According to PET-OMAD-S (machine-learned potential), orthorhombic ScPb₂NbO₆ (#38) has a lowest optical phonon at the zone centre (negative if imaginary) of 41.40 cm⁻¹.